At the r2SCAN level, ZrTi3Ru4 [Pmmm] shows an interband imaginary permittivity ε″ at 3 eV of 28 and an interband imaginary permittivity ε″ at 5 eV of 16.